Computed values

[r2SCAN] S at the Σ17 (410)[001] symmetric tilt grain boundary in fcc Cu, substituting for Cu, 1.26 solute atoms per nm²: minimum S-Cu internuclear distance = 2.28 Å, S solute Bader net charge = -0.78 e, change in grain boundary normal expansion with respect to the clean boundary = 0.01 Å